We ran r²SCAN on hexagonal Pt2Ca (P6_3/mmc) and found that its Im ε_inter at ħω = 3 eV is 13 and its Im ε_inter at ħω = 5 eV is 4.7.